Compound  Symmetry  Theory  Remark  ΔE_f [eV/atom]
SrPtCuGa₂  P4/nmm, no. 129  OFR2  doubtful: it includes the strain energy of another functional's geometry  -0.62
C₁₀H₅ClSe₃  P1̄, no. 2  rVV10  -  0.12
HfVSi  P6̄2m, no. 189  r²SCAN+rVV10  doubtful: it includes the strain energy of another functional's geometry  -0.71
Zr4S5Te3  Pm  rev-vdW-DF2  -  -1.40